r²SCAN gives Ca4Rh3H12 (Im-3m) a DOS at EF of 0.13 per eV per atom.

r²SCAN predicts that Ca2IrCu3Sn4 (P-4m2) has a minimum Cu–Sn interatomic distance of 2.53 Å, a minimum Ir–Sn interatomic distance of 2.62 Å and a minimum Ca–Sn interatomic distance of 3.36 Å.

r²SCAN gives Nb5B2P (I4/mcm) a nearest-neighbour spacing d(B–B) of 1.99 Å, a minimum Nb–B interatomic distance of 2.40 Å and a minimum Nb–P interatomic distance of 2.63 Å.

r²SCAN predicts that Ti3TaGa2C2 (P3m1) has an optical absorption per unit volume of a small spherical particle in water between 400 and 700 nm of 12 μm²/μm³ and an optical absorption per unit volume of a small spherical particle in water between 700 and 1350 nm of 5.1 μm²/μm³.

r²SCAN gives U2PtSi3 (Pmm2) a theoretical Eg^SOC of 0.00 eV.

r²SCAN gives Na4Pu3SbS8 (R-3m) an electric field gradient (EFG) Vzz at antimony nuclei of -3.51 ×10²¹ V/m², an EFG asymmetry parameter η at the Sb site of 0.00, a Sb quadrupolar coupling constant CQ (absolute value) of 46.1 MHz and a highest nuclear quadrupole resonance frequency of antimony of 13.8 MHz.

r²SCAN gives Ba2TiNbS6 (R-3m) a m*_DOS (electrons) of 1.7 m0, a conduction-band effective DOS at 300 K of 5.6e+19 cm^-3, an energy separation between the two lowest conduction bands of 0.00 eV, a hole eff. mass of 1.5 m0, an effective hole mass for density of states calculations of 4.4 m0 and an effective density of states in the valence band at 300 K of 2.3e+20 cm^-3.

r²SCAN shifted to the HSE06 gap gives SrH2BrF8 (P-1) a theoretical absorption onset relative to the band gap of 0.05 eV, a lowest photon energy with direct absorption coefficient α_dir ≥ 10 μm⁻¹ of 2.26 eV, an absorption coefficient at 589 nm from direct transitions of 0.00 per μm and an ideal solar cell efficiency for a 0.5 μm thick absorber with direct absorption only of 6.2 %.

r²SCAN predicts that RbBePO4 (Pna2_1) has a hole mass along the a-axis of 2.1 m0, a b-axis hole mass mh,b of 4.2 m0 and a m*h,∥c of 22 m0.

r²SCAN predicts that Sc4AlC2Sb (P-6m2) has a formation enthalpy of -0.70 eV/atom.

r²SCAN predicts that Cr4RuPd (F-43m) has a R at λ = 450 nm of 68 %, a R at λ = 550 nm of 68 %, a R at λ = 633 nm of 65 % and a R at λ = 650 nm of 64 %.

r²SCAN+U gives K2Cr(CO3)(PO4) (P2_1/m) an E_hull of 22 meV per atom and a theoretical density of 2.72 g cm⁻³.

r²SCAN gives Ti12Al3Sb (Pmmm) an ωp of 2.37 eV, an rms electron group velocity at EF of 1.96 ×10⁵ m/s, an interconnect figure of merit ρλ of 19.3 ×10⁻¹⁶ Ω m², a min. plasma freq. of 2.31 eV, a maximum Drude plasma frequency of 2.40 eV and a ρ × λ (best axis) of 18.7 ×10⁻¹⁶ Ω m².

r²SCAN gives Hf2Zn2C (R-3m) a colour parameter L* of 84, an a* of 1, a CIELAB yellow-blue coordinate b* of 6 and a CIELAB chroma of 6.

r²SCAN gives Ca2Rh2AsP (Pmc21) a Rh 4d PDOS per atom integrated over occupied states of 8.6, a centroid of the occupied Rh 4d PDOS (EF = 0) of -2.50 eV, an As 4s PDOS per atom integrated over occupied states of 1.7, a centroid of the occupied As 4s PDOS (EF = 0) of -11.00 eV, an As 4p PDOS per atom integrated over occupied states of 4.2 and a centroid of the occupied As 4p PDOS (EF = 0) of -2.92 eV.

r²SCAN gives L12 PtCu3 an electric field gradient (EFG) Vzz at platinum nuclei of 0.00 ×10²¹ V/m², an electric field gradient (EFG) Vzz at copper nuclei of 3.15 ×10²¹ V/m², an EFG asymmetry parameter η at the Cu site of 0.00, a Cu quadrupolar coupling constant CQ (absolute value) of 16.8 MHz and a highest nuclear quadrupole resonance frequency of copper of 8.38 MHz.